DFT results

formula, space group, method, remark, result
orthorhombic LiSb3O4F2, Amm2, PBEsol+D3, -, mh* (harmonic average over directions) 1.309 m0
BaSrTe2O8, R-3, r2SCAN meta-GGA, doubtful, mh* (harmonic average over directions) 3.326 m0
tetragonal CdBeGe2As4, I-4, r2SCAN meta-GGA, -, mh* (harmonic average over directions) 0.133 m0
tetragonal Li2KRbSe2, P4mm, PBEsol+D3(BJ), -, mh* (harmonic average over directions) 0.859 m0; G_Hill 15.37 GPa; VRH-averaged elastic modulus E 39.28 GPa; single-crystal elastic constant C11 57.65 GPa; single-crystal elastic constant C12 10.53 GPa
trigonal Cd3Mg3S4Te2, P3m1, DFT (PBEsol), -, mh* (harmonic average over directions) 0.429 m0; G_Hill 15.17 GPa; VRH-averaged elastic modulus E 41.32 GPa; single-crystal elastic constant C11 72.44 GPa; single-crystal elastic constant C12 41.39 GPa
LiTaOsSi, F-43m, MS2, -, mh* (harmonic average over directions) 0.500 m0
cubic zinc hexafluorostannate (ZnSnF6), Fm-3m, DFT-LDA, doubtful, mh* (harmonic average over directions) 1.162 m0
orthorhombic LuAcS3, Cmcm, r2SCAN+rVV10, -, mh* (harmonic average over directions) 0.526 m0
tetragonal magnesium boron nitride (Mg3BN3), P4/mmm, MS0, doubtful, mh* (harmonic average over directions) 1.035 m0
trigonal Ba3O2Te, P-3m1, TASK, -, mh* (harmonic average over directions) 0.616 m0
trigonal TiAs2O6F2, P-3m1, optB86b-vdW, doubtful, mh* (harmonic average over directions) 2.104 m0
cubic KCsGeCl6, F-43m, r2SCAN meta-GGA, doubtful, mh* (harmonic average over directions) 1.762 m0
orthorhombic Al4P3As, Pmm2, sX-LDA, doubtful, mh* (harmonic average over directions) 0.352 m0
monoclinic ZnCa3O4, Pm, r2SCAN meta-GGA, doubtful, mh* (harmonic average over directions) 1.641 m0
monoclinic Al2La2SeS3, Pm, HISS, -, mh* (harmonic average over directions) 0.899 m0; G_Hill 44.29 GPa; VRH-averaged elastic modulus E 103.3 GPa; Γ-point frequency of the computational cell's topmost phonon branch 418.7 cm⁻¹; ν (Hill average) 0.167; polycrystalline longitudinal sound velocity 4.835 km s⁻¹
K3TeO4Cl, P-43m, MVS, doubtful, mh* (harmonic average over directions) 8.788 m0
CsGaNH, P3m1, r2SCAN meta-GGA, -, mh* (harmonic average over directions) 0.610 m0
monoclinic BeMg2Se3, Cc, r2SCAN meta-GGA, -, mh* (harmonic average over directions) 0.578 m0
rhombohedral VCu3SSe3, R3m, r2SCAN meta-GGA, -, mh* (harmonic average over directions) 0.597 m0
CdHgZn4S4Se2, Cm, GLLB-SC, doubtful, mh* (harmonic average over directions) 0.362 m0
rhombohedral NbMg3SbO8, R3m, r2SCAN meta-GGA, doubtful, mh* (harmonic average over directions) 1.455 m0
tetragonal Cd4PbSe5, I-4, DFT (PBEsol), doubtful, mh* (harmonic average over directions) 0.884 m0
ScSbO4, P2/c, vdW-DF3-opt1, doubtful, mh* (harmonic average over directions) 2.529 m0
monoclinic CdSrBaB2O6, Cm, HISS, doubtful, mh* (harmonic average over directions) 1.318 m0